Computed values

1. intermetallic Ag<sub>5</sub>Cu (Cm), (010)-oriented surface, 8.5 Å film: HSE06 (remark: doubtful: it includes the strain energy of another functional's geometry) surface energy per unit area 0.95 J m-2
2. intermetallic RhZn (Pm-3m), (110)-oriented surface, 18.9 Å film: r²SCAN+SOC surface energy per unit area 1.90 J m-2
3. NaIBr<sub>3</sub> (P-1), (100)-oriented surface, 11.1 Å film: PBEsol surface energy per unit area 0.13 J m-2
4. intermetallic Ta<sub>3</sub>WMo<sub>2</sub> (P4/mmm), (101)-oriented surface, 12.1 Å film: r²SCAN+SOC (remark: doubtful: it includes the strain energy of another functional's geometry) surface energy per unit area 3.39 J m-2
5. lead tin sulfide Pb<sub>5</sub>SnS<sub>6</sub> (C2/m), (010)-oriented surface, 12.5 Å film: r2SCAN surface energy per unit area 0.27 J m-2
6. intermetallic AuGa (P6<sub>3</sub>/mmc), (11-20)-oriented surface, 9.6 Å film: PBEsol surface energy per unit area 0.96 J m-2
7. intermetallic Li<sub>2</sub>AuSn<sub>2</sub> (I4<sub>1</sub>/amd), (001)-oriented surface, 9.8 Å film: r2SCAN surface energy per unit area 0.99 J m-2
8. lanthanum bismuth selenide La<sub>3</sub>Bi<sub>2</sub>Se (P-3m1), (10-10)-oriented surface, 7.8 Å film: HSE03 (remark: doubtful: it includes the strain energy of another functional's geometry) surface energy per unit area 1.18 J m-2
9. Ta7Ni6 (R-3m), (10-11) surface, 12.5 Å film: r2SCAN surface energy per unit area 3.02 J m-2
10. barium uranium copper oxide Ba<sub>2</sub>UCuO<sub>6</sub> (I4/m), (100)-oriented surface, 11.4 Å film: PBEsol surface energy per unit area 0.95 J m-2
11. Mg2Sc2Ir4B (I4/mmm), (101) surface, 18.7 Å film: r²SCAN+SOC (remark: doubtful: it includes the strain energy of another functional's geometry) surface energy per unit area 1.63 J m-2
12. intermetallic Mg<sub>2</sub>LaZn<sub>2</sub>Sn<sub>2</sub> (R-3m), (11-20)-oriented surface, 9.4 Å film: r2SCAN surface energy per unit area 0.68 J m-2